DFT results

r²SCAN+rVV10 run on Ba₆SbAs₂P [P2₁/c] finished: formation energy = -1.22 eV per atom